Calculated properties

r²SCAN + SOC predicts that holes in MgCd2O3 in Cc (remark: The undoped crystal's own electrons and holes change the coefficient by 10 μV/K or more up to 10¹⁸ per cm³ at 900 K, and the second set's often at heavier doping and lower temperature too. Those values hang on the gap, and on giving electrons and holes the same relaxation time. r2SCAN usually makes a gap too narrow. HSE06 gives these bands a gap of 2.01 eV) has a peak τ-scaled power factor σS²/τ at room temperature of 17 ×10¹⁰ W/(m K² s), a peak τ-scaled power factor σS²/τ at 600 K of 34 ×10¹⁰ W/(m K² s) and a peak τ-scaled power factor σS²/τ at 900 K of 41 ×10¹⁰ W/(m K² s).
HSE06 + SOC gives CB electrons in cadmium pyroborate in P-1 a Seebeck coefficient at 900 K and a carrier concentration of 1e+18 cm⁻³ of -533 μV K⁻¹, a Seebeck coefficient at 900 K and a carrier concentration of 1e+19 cm⁻³ of -336 μV K⁻¹ and a Seebeck coefficient at 900 K and a carrier concentration of 1e+20 cm⁻³ of -155 μV K⁻¹.
r²SCAN + SOC gives electrons in Ti3Sn2O10 in Cmm2 a Seebeck coefficient at room temperature and a carrier concentration of 1e+18 cm⁻³ of -517 μV K⁻¹, a Seebeck coefficient at room temperature and a carrier concentration of 1e+19 cm⁻³ of -321 μV K⁻¹, a Seebeck coefficient at room temperature and a carrier concentration of 1e+20 cm⁻³ of -143 μV K⁻¹ and a Seebeck coefficient at room temperature and a carrier concentration of 1e+21 cm⁻³ of -50 μV K⁻¹.
r²SCAN+rVV10 gives 1T-platinum disulphide an average frequency weighted by the Pt partial VDOS of 153 cm^-1 and an average frequency weighted by the S partial VDOS of 304 cm^-1.